{"formula": "elemental antimony (Sb)", "case": "(0001) surface slab, around 15 angstroms thick, outermost antimony swapped out for bismuth", "xc": "HSEsol", "remark": "doubtful: the k-mesh, or the interpolation on it, may be too coarse", "E_vac − E_F [eV]": 4.03}
{"formula": "niobium disulphide (NbS2)", "sg": "P63mc", "xc": "PBE+D3(BJ)", "DOS within ~0.2 eV of E_F [states/eV per atom]": 0.558}
{"formula": "AlGaInP3(010) surface", "sg": "Imm2", "case": "5.9 Å thin film", "xc": "PET-OMat-S (machine-learned potential)", "specific surface energy [J/m2]": 0.77}
{"formula": "Sc2YN3(110) surface", "sg": "I4/mmm", "case": "6.9 Å thin film", "xc": "RPBE", "conduction band minimum below the vacuum level [eV]": 2.56}
{"formula": "ordered In0.5Ga0.5Se", "case": "Vac_Se^0 (next to 1 Ga and 2 In) in a sheet, 48-atom host supercell", "xc": "DFT-r2SCAN", "remark": "doubtful", "ionization energy [eV]": 5.48}
{"formula": "IrWO4", "sg": "Cmmm", "case": "Ir_W^0, 24-atom host supercell", "xc": "DFT-PBEsol", "mean radial shift ⟨Δr⟩ of the defect's first neighbours (negative if inward) [Å]": 0.038, "greatest distance moved by any host atom [Å]": 0.089}
{"formula": "MnCa6N5", "sg": "P63/mcm", "case": "Ca_i^0, 24-atom host supercell", "xc": "DFT-PBEsol", "total magnetic moment per cell [μB]": 6.001, "largest single-site spin moment (m_max) [μB]": 2.031}
{"formula": "CuAl(11-20) surface", "sg": "P-6m2", "case": "11.0 Å thin film", "xc": "DFT-r2SCAN", "remark": "doubtful: the k-mesh, or the interpolation on it, may be too coarse", "specific surface energy [J/m2]": 1.20}